First-principles data

We ran HSE06 on r2SCAN geometries on an O atom (bonded to 3 In and 1 Zn at 1.89 to 2.32 Å) in amorphous phase of InGaZnO₄ (270 K/ps quench) (non-defective cell, melt-quench realization 4) (remark: such values missed their lab check; a learned potential made the glass) and found that its ¹⁷O C_Q is 2.69 MHz.